According to optB88-vdW//rev-vdW-DF2, the reaction H2* + Cl* → HCl* + H* on Rh(111) precovered with 4.0 Cl per nm² (1.01 nm² cell) (remark: the same calculation in rev-vdW-DF2 missed its lab check on clean surfaces' barriers; a stray imaginary mode, so a lower structure may lie near; DFT didn't follow the whole path; the clean surface's value is doubtful; it binds differently on the clean surface; the top lies below the separated reactants or products) has an energy of the transition state less that on the clean surface, both relative to the gas of -0.64 eV. According to rev-vdW-DF2, the reaction Ru(chd)(CO)3* → Ru(CO)3* + chd* on Ru(0001) precovered with 7.5 H per nm² (1.59 nm² cell, chd: 1,3-cyclohexadiene) (remark: this method missed its lab check on clean surfaces' barriers; DFT didn't follow the whole path; the clean surface's value is doubtful) has an energy of the transition state less that on the clean surface, both relative to the gas of 0.38 eV. According to r²SCAN+rVV10//rev-vdW-DF2, the surface reaction MoF6_ads → MoF5_ads + F_ads on Mo(110) with 5.3 × 10¹⁴ cm⁻² of preadsorbed H (1.12 nm² cell) (remark: the same calculation in rev-vdW-DF2 missed its lab check on clean surfaces' barriers; DFT didn't follow the whole path; the saddle is mainly another motion than the bond's breaking; the clean surface's value is doubtful; further bonds break past the saddle; it binds differently on the clean surface) has an energy of the transition state less that on the clean surface, both relative to the gas of -0.12 eV. According to r²SCAN+rVV10//rev-vdW-DF2, the reaction Ni(acac)2* → Ni(CH3C(O)CHC(CH2)O)(acac)* + H* on Ni/Si-terminated NiSi(111) precovered with 2.6 Si per nm² (1.54 nm² cell, acac: acetylacetonate) (remark: the same calculation in rev-vdW-DF2 missed its lab check on clean surfaces' barriers; it binds differently on the clean surface) has an energy of the transition state less that on the clean surface, both relative to the gas of 1.55 eV. According to rev-vdW-DF2, the reaction Al(CH3)3* → Al(CH3)2* + CH3* on Al-terminated θ-CuAl2(001) precovered with 5.5 Cl per nm² (1.46 nm² cell) (remark: this method missed its lab check on clean surfaces' barriers; the surface itself rearranges; the layer rearranges into a higher form than its reference, and a lower one may exist; it binds differently on the clean surface) has an energy of the transition state less that on the clean surface, both relative to the gas of 0.49 eV. At the rev-vdW-DF2 level, the reaction Ir(EtCp)(cod)* → Ir(cyclo[C(CHCH3)CHCHCHCH])(cod)* + H* on Ir(111) precovered with 7.4 O per nm² (1.61 nm² cell, cod: 1,5-cyclooctadiene) (remark: this method missed its lab check on clean surfaces' barriers; it binds differently on the clean surface) shows an energy of the transition state less that on the clean surface, both relative to the gas of 0.74 eV. At the rev-vdW-DF2 level, the reaction AlH3(N(CH3)3)* → AlH3* + N(CH3)3* on Al/Ni-terminated NiAl(110) precovered with 22.4 Ni per nm² (0.94 nm² cell) (remark: this method missed its lab check on clean surfaces' barriers; the barrier may be far too high, as the path may not begin at the reactant's lowest pose; only an estimate, as no saddle converged; the clean surface's value is doubtful) shows an energy of the transition state less that on the clean surface, both relative to the gas of -0.96 eV. According to RPBE//rev-vdW-DF2, H loss from SiH4* to form SiH3* and H* on the Si-terminated (111) facet of C54-type TiSi2 already bearing 8.8 Br adatoms per nm² (1.36 nm² cell) (remark: the layer has a lower arrangement that the search missed; the barrier may be too high, as the path starts above the reactants' lowest state; the surface itself rearranges; counts from the reactant's rearranged layer; the top may be too high, as its layer is in a higher form than the reactant's; the search may have missed a lower arrangement of the layer; may include a further rebuilding of the surface; the layer is metastable; the clean surface's value is doubtful) has an energy of the transition state less that on the clean surface, both relative to the gas of 2.14 eV. At the optB88-vdW//rev-vdW-DF2 level, bond scission in SiH2I2* giving SiHI2* + H* on Si-terminated tetragonal MoSi2(112) after adsorption of an additional 16.9 Si atoms nm⁻² (1.24 nm² cell) (remark: the same calculation in rev-vdW-DF2 missed its lab check on clean surfaces' barriers; the layer has a lower arrangement that the search missed; the surface itself rearranges; counts from the reactant's rearranged layer; a lower path, on which other bonds change too, may exist; the clean surface was searched harder than the layer) shows an energy of the transition state less that on the clean surface, both relative to the gas of -0.05 eV. At the RPBE//rev-vdW-DF2 level, the reaction Co(tmeda)Cl2* + Si* → Co(tmeda)Cl* + SiCl* on Co/Si-terminated CoSi(100) precovered with 14.1 Si per nm² (1.56 nm² cell, tmeda: tetramethylethylenediamine) (remark: the surface itself rearranges; the clean surface was searched harder than the layer; it binds differently on the clean surface; the clean surface's cell may differ in width) shows an energy of the transition state less that on the clean surface, both relative to the gas of 1.62 eV. At the RPBE//rev-vdW-DF2 level, the reaction SiH2I2* → SiH2I* + I* on Si-terminated PtSi(011) (axes b < a < c) precovered with 6.3 Cl per nm² (1.58 nm² cell) (remark: the barrier may be too high, as the path starts above the reactants' lowest state; the layer rearranges into a higher form than its reference, and a lower one may exist; it binds differently on the clean surface) shows an energy of the transition state less that on the clean surface, both relative to the gas of 2.62 eV.